Simulation summary

With DFT-r2SCAN, we obtain for As substituting for Si at the Σ9 (221)[1-10] symmetric tilt grain boundary in fluorite CoSi2 (replacing silicon 2.7 Å from the grain-boundary plane, one solute atom for every 1.27 nm²) (remark: not checked against measurements) an impurity segregation energy with respect to a substitutional lattice site in bulk CoSi2 (negative if bound) of 0.06 eV.